Simulation summary

* BiF$_5$ (bismuth pentafluoride) (C2/c): hybrid DFT (HSE06) calculated minimum direct band gap 4.29 eV, calculated SOC-corrected band gap 4.24 eV, calculated minimum vertical band gap in the presence of SOC 4.33 eV